Computed values

According to r2SCAN + harmonic transition-state theory, O-vacancy defect near the interface of an amorphous HfO2 film on amorphous InGa3Zn2O8 (0.2 Å into the amorphous HfO2 from interface 1, total charge +1, reaction: H in the O vacancy → the vacancy + H on a nearby anion) (remark: one path at one site in one model; only H's modes are counted; no tunnelling; not checked against measurements) has a KIE (k_H/k_D) of the forward reaction at 125 °C of 1.9, a KIE (k_H/k_D) of the forward reaction at 400 °C of 1.6, a KIE (k_H/k_D) of the reverse reaction at 125 °C of 5.6 and a KIE (k_H/k_D) of the reverse reaction at 400 °C of 2.9.

According to r2SCAN ΔSCF on r2SCAN+rVV10 geometries, a C atom (in C7H19HfN2O; bonded to 3 H and N; 3.1 Å above the adsorbate-free surface's top heavy atom) of the adsorbed product of the step O-Hf(NEtMe)3* + MeOH → O-Hf(NEtMe)2(OMe)* + HNEtMe (earlier: Hf(NEtMe)4 binds at O-H and loses NEtMe as HNEtMe) on (101) face of alpha-cristobalite SiO2 carrying 4.9 hydroxyls per square nanometre as single silanols (coverage 0.61 per nm²) (remark: its lab check passed, but had no case like this; the product may have lower forms) has a BE(C 1s) relative to E_vac of the surface prior to adsorption (single-line experimental calibration) of 291.10 eV.

At the DFT (r2SCAN) level, Nb-doped ZnO (P63mc, 2.78% of Zn sites substituted, 1.2×10²¹ cm⁻³) (periodic array of neutral dopants, at the undoped r2SCAN lattice, site symmetry m, no spin-orbit coupling) (remark: the same calculation in HSE06 missed its lab check; another form is close in energy, and other methods may prefer it; the mass is rough, as the band is strongly mixed; dopant states pin the Fermi level, so the carrier count is an estimate) shows an electron optical effective mass of 0.587 m0 and an unscreened plasma frequency of 1.89 eV.

According to r2SCAN+rVV10, the polar Pca2₁ phase of HfO2 with 6.25 cat.% Al and compensating vacancies on 1.56% of O sites (stress-free, one quasi-random Hf30Al2O63 cell) (remark: not checked against measurements) has a mean electronic dielectric constant of 4.63.

At the HSE06 + Boltzmann transport with a constant relaxation time level, LaRu4B4 [P42/n] (r2SCAN structure) (remark: the same calculation in r2SCAN missed its lab check on Hall coefficients for a constant mean free path) shows an ordinary low-field Hall coefficient R_H for B ∥ a at 295 K (negative for electrons) of 8.92 ×10⁻¹⁰ m³/C, a low-field ordinary Hall coefficient R_H at 295 K for B ∥ c of 3.61 ×10⁻¹⁰ m³/C and a direction-averaged ordinary low-field Hall coefficient R_H at 295 K (negative for electrons) of 7.15 ×10⁻¹⁰ m³/C.

According to DFT (r2SCAN), an In atom (neighbours O at 2.04, 2.07, 2.09, 2.13 and 2.39 Å; nearest metal Zn at 3.04 Å; 4.72 Å from the defect) at an O vacancy (charge +1; the missing O was bonded to 1 In and 2 Ga; nearest metals Ga at 1.6 Å, Ga at 2.0 Å, In at 2.5 Å, Zn at 3.4 Å and Zn at 3.5 Å) in amorphous oxide with a metal composition of In:Ga:Zn = 2:1:2 (remark: a learned potential made the glass; the structure isn't a minimum in HSE06; it may ionize in a larger cell; this form is never the stable one in HSE06) has a s-orbital spin population in the atom's PAW sphere of 0.001 electrons, a p-orbital spin population in the atom's PAW sphere of 0.000 electrons and a spin-up minus spin-down d occupation in the atom's PAW sphere of 0.000 electrons.

At the CCSD(T)//ωB97X-D3(BJ) level, the gas-phase ion-pair formation e⁻ + MoO(Me-amd) → Mo(Me-amd)⁺ + O⁻ + e⁻ (Me-amd: N,N'-dimethylacetamidinato) (remark: not checked against measurements; some of this molecule's thresholds have a large triples correction) shows a thermochemical reaction threshold ΔE(0 K) of 11.16 eV.

According to r2SCAN+rVV10, the etch step HBr(g) → Br (on 1 Ti) + H (on 1 O) (HBr splitting its H-Br bond, starting over Ti and O) on anatase TiO2(001) hydroxylated to 4.7 terminal OH per nm² (1.28 nm² cell) (remark: not checked against measurements; other bonds change too) has a reaction energy of the same dissociation from separated reactants to the lowest-energy product found (bonding may differ from the equation) of -0.71 eV.